| Crystal | Space group | Case | Functional | Remark | Result |
|---|---|---|---|---|---|
| Si | - | substitutional gold impurity neighboring chromium in an interstitial position, S = 3/2 center, net charge 0, symmetry ~C3v | HSE06 | may be spin-contaminated; sensitive to the k-mesh | sum of Au atomic spin populations -0.22 electrons; sum of Cr atomic spin populations 3.73 electrons; sum of Si atomic spin populations -0.51 electrons |
| layered hexagonal AlN alloyed with Mg and Hf (8.33% and 8.33% of the cation sublattice, respectively), flat layers imposed | - | in-plane lattice fixed to that of wurtzite (0001) at 0% biaxial strain, one Al40Mg4Hf4N48 special quasirandom structure | r2SCAN+rVV10 | the same calculation in HSE06 missed its lab check | theoretical energy gap (counting any defect levels) 2.33 eV |
| HfO2 | Pca21 | Ti on Hf's site next to interstitial H, charge -2, spin 1/2, about C1 symmetry, nucleus: H with 3 Hf at 1.95 to 2.54 Å and 2 O at 2.12 to 2.14 Å, part of the defect, 2.62 Å from the atom with the most spin | HSE06 | the electron may be partly the host's own | isotropic component of the ¹H hyperfine tensor -1.09 MHz; axial component b of the ¹H hyperfine tensor (with A∥ = a + 2b) 4.85 MHz; site spin magnetisation (Voronoi-cell integration) 0.008 electrons |
| individual Mg atom on an uncovered AlN(10-10) substrate | - | - | rev-vdW-DF2 | the same calculation in r2SCAN+rVV10 missed its lab check on barriers | hopping barrier along the easiest diffusion direction 0.175 eV; adatom migration barrier for hopping in the second most favorable direction 0.793 eV |
| initially clean InP(110) with 8.2 adsorbed HCl molecules per nm² | - | 1.47 nm² supercell | HSE06//r2SCAN+rVV10 | a rebuilt layer, which a real surface needn't reach; r2SCAN+rVV10 missed its lab check on level shifts | vacuum-referenced VBM of the slab's upper half -6.22 eV; conduction band edge of the slab's upper half on the absolute (vacuum) scale -3.91 eV |
| OH/η2-CuAl(001) (Al/Cu-terminated, b < c < a setting) | - | supercell area of 1.23 nm² | r2SCAN+rVV10//rev-vdW-DF2 | not checked against measurements; the surface itself rearranges | mean reaction energy per adsorbate for forming the adlayer from H2O(g) and H2(g), at 4.1 nm⁻² -1.57 eV; mean reaction energy per adsorbate for forming the adlayer from H2O(g) and H2(g), at 6.5 nm⁻² -1.55 eV |
| zinc-blende ZnSe | F-43m | Au on Zn's site, in its lowest form at each charge | DD-r2SCAN | not checked against measurements | (+/0) donor level above the valence band 0.26 eV; shift per unit pressure of the (+1/0) defect level measured from the valence band edge, ET − EV -13 meV/GPa; rate of change with pressure of EC − ET for the (+1/0) level 83 meV/GPa |
| gaseous AlH3(SMe2) | - | name: (dimethyl sulfide)trihydridoaluminium | G0W0@ωB97X-D3(BJ)//ωB97X-D3(BJ) | - | binding energy of occupied level 1, counted from the highest, with levels of like energy grouped 10.3 eV |